1. 4H-silicon carbide (P63mc, #186), chromium at the silicon position, 4H polytype, charge -2, spin 2, on the quasi-cubic site of Si, about C3v symmetry, nucleus: C with 4 Si at 1.86 to 1.90 Å, 4.78 Å from the atom with the most spin, mean of 6 alike: HSE06 smallest-magnitude principal component of the carbon-13 HFC tensor 3.13 MHz, principal ¹³C hyperfine coupling constant of intermediate magnitude 3.18 MHz, principal ¹³C hyperfine coupling constant of largest magnitude 4.27 MHz, core contribution to A_iso(¹³C) -0.15 MHz
2. diamond (carbon), aluminum at a substitutional site, charge 0, spin 1/2, about C3v symmetry, nucleus: C with 3 C at 1.50 to 1.52 Å and 1 Al at 1.77 Å, 2.92 Å from the atom with the most spin, mean of 3 alike: HSE06 smallest-magnitude principal component of the carbon-13 HFC tensor -1.22 MHz, principal ¹³C hyperfine coupling constant of intermediate magnitude -1.23 MHz, principal ¹³C hyperfine coupling constant of largest magnitude 12.7 MHz, core contribution to A_iso(¹³C) -4.84 MHz